DFT results

crystal  symmetry  system  functional  remark  result
tetragonal LuScTe  P4/nmm, #129  -  MACE-MPA-0 (machine-learned potential)  -  minimum optical phonon frequency ω_min at the Γ point (imaginary modes negative) 61.95 1/cm
A15 SiV3  -  +1.6% [111] uniaxial strain  hybrid DFT (HSE06)  without LO-TO splitting  highest optical phonon frequency at Γ 355 1/cm